r²SCAN+rVV10 run on Ag₂FeSnSe₄ [Pmn2₁] finished: rms displacement at 298 K (Sn, a) = 0.124 Å, rms displacement at 298 K (Sn, b) = 0.131 Å, rms displacement at 298 K (Sn, c) = 0.124 Å, rms displacement at 298 K (Se, a) = 0.150 Å, rms displacement at 298 K (Se, b) = 0.137 Å, rms displacement at 298 K (Se, c) = 0.137 Å